LAK ΔSCF on r²SCAN geometries predicts that amorphous InGaZnO4 (quenched structure 7, no defects) (remark: such values missed their lab check; a learned potential made the glass) has a shift of the mean ΔBE (O 1s − In 3d) from its value in crystalline In2O3 of 0.19 eV, a shift in the mean binding-energy separation (O 1s minus Ga 2p) with respect to crystalline β-Ga2O3 of -0.14 eV and a shift of the mean ΔBE (O 1s − Zn 2p) from its value in crystalline ZnO of -0.25 eV.